Simulation summary

crystal	case	theory	result
the intermediate in the aqueous cleavage of the Si-O bond of Si(CH3)(OH)2-OSi(OH)3 (a cluster model of a low-k organosilicate) by two HF	3 further explicit waters, etchant at 1 mol/L, its parts already together, associative path; at this point: adduct	B3LYP-D4/C-PCM	Si–O distance to the leaving group 1.813 Å; Si-F bond length (entering group) 1.757 Å; angle θ between the newly formed bond and the bond to the leaving group (LG) 173 degrees
the fourth intermediate in the aqueous cleavage of the Si-O bond of Si(OH)F2-OSi(OH)3 (a cluster model of SiO2) by H2F3⁻	3 further explicit waters, etchant at 1 mol/L, associative path; at this point: adduct	B3LYP-D4/C-PCM	Si–O distance to the leaving group 1.904 Å
first transition state in the aqueous cleavage of the Si-O bond of Si(OH)-O at a corner of the cube Si8O12, whose other corners bear H (a cluster model of SiO2) by acid hydrolysis with H3O⁺	3 further explicit waters, etchant at 1 mol/L, associative path; at this point: Si-O forms and H transfer	B3LYP-D4/C-PCM	Si–O distance to the leaving group 1.631 Å; magnitude of the imaginary wavenumber 136 cm-1; bond-forming Si–O distance 2.124 Å; bond angle between the attacking and departing groups 82 degrees
the second transition state in the aqueous cleavage of the Si-O bond of Si(OH)3-OCH3 (a cluster model of deposited SiO2) by water (helped by H3PO4)	3 further explicit waters, etchant at 1 mol/L, associative path; at this point: Si-O breaks and H transfer	B3LYP-D4/C-PCM	Si–O distance to the leaving group 1.937 Å; magnitude of the imaginary wavenumber 540 cm-1
2nd TS for Si-O cleavage with OH⁻(aq) as the etching species and the SiF3-OSiH3 cluster standing in for SiO2	6 further explicit waters, etchant at 1 mol/L, associative path; at this point: Si-O forms	B3LYP-D4/C-PCM	Si–O distance to the leaving group 1.697 Å; magnitude of the imaginary wavenumber 89 cm-1; bond-forming Si–O distance 2.688 Å; bond angle between the attacking and departing groups 77 degrees
post-reaction complex of the ligand exchange HfH(CH3O)3 + SiH4 → HfH2(CH3O)2 + SiH3OCH3 in the gas phase	spin-zero state	ωB97X-D3(BJ)	Si–O separation for the bond created by the reaction 1.72 Å; Si–O Mayer BO (bond made in the reaction) 0.82
first transition state in the aqueous cleavage of the Si-O bond of Si(NH2)2(OH)-OSiH3 (a cluster model of silicon oxynitride) by H2PO4⁻	3 further explicit waters, etchant at 1 mol/L, associative path; at this point: Si-O forms and H transfer	B3LYP-D4/C-PCM	Si–O distance to the leaving group 1.643 Å; magnitude of the imaginary wavenumber 123 cm-1; bond-forming Si–O distance 2.414 Å; bond angle between the attacking and departing groups 81 degrees
2nd TS for Si-O cleavage with OH⁻(aq) as the etching species and the Si(OSiH3)F2-OSiH3 cluster standing in for SiO2	1 further explicit water, etchant at 1 mol/L, associative path; at this point: Si-O breaks and H transfer	B3LYP-D4/C-PCM	Si–O distance to the leaving group 2.593 Å; magnitude of the imaginary wavenumber 126 cm-1